Crystal, Space group, Case, Method, Remark, Largest local spin magnetic moment μ_spin [μ_B]
ferroelectric orthorhombic zirconium oxide, -, "zirconium-site niobium, with 12.5% niobium", DFT (PBEsol), doubtful, 0.615
Sr4SiIBr3, No. 215, "neutral bromine-site vacancy, 36-atom host supercell", HSE03, -, 0.010